SiC (F-43m, cubic), H interstitial at the Si-core 90° Shockley partial dislocation, Burgers vector 1/6⟨112⟩, line along ⟨110⟩, glide plane (111), core structure: glide set, with the double-period reconstruction, one defect per 12.3 Å of line | HSE06 on r2SCAN geometries (remark: the same calculation in r2SCAN missed its lab check in Si) | binding energy to the dislocation (positive if they attract, charge +1) 1.37 eV | binding energy to the dislocation (positive if they attract, charge -1) 0.75 eV
Si (Fd-3m, cubic), substitutional Ru on the Si site at a perfect screw dislocation, Burgers vector 1/2⟨110⟩, line along ⟨110⟩, core structure: glide set, reconstructed with a double period, one defect per 15.4 Å of line | DFT (r2SCAN) (remark: this method missed its lab check) | binding energy to the dislocation (positive if they attract, Fermi level 0.21 eV above the valence band) 0.16 eV | binding energy to the dislocation (positive if they attract, Fermi level 0.57 eV above the valence band) 0.42 eV
Ta (Im-3m), Ga on Ta's site at the 1/2⟨111⟩ screw dislocation, Burgers vector 1/2⟨111⟩, line along ⟨111⟩, one defect per 8.5 Å of line | RPBE on PBEsol geometries (remark: the same calculation in r2SCAN missed its lab check) | binding energy to the dislocation (positive if they attract) 0.33 eV
GaAs (F-43m), Cr on Ga's site at the Ga core of the perfect 60° dislocation, Burgers vector 1/2⟨110⟩, line along ⟨110⟩, glide plane (111), core structure: glide set, with a 5/7 ring and a single period, one defect per 16.0 Å of line | DFT (r2SCAN) (remark: this method missed its lab check in Si; includes the potential of a charged line, which depends on the cell) | binding energy to the dislocation (positive if they attract, Fermi level 0.16 eV above the valence band) 0.61 eV | binding energy to the dislocation (positive if they attract, Fermi level 0.72 eV above the valence band) 0.87 eV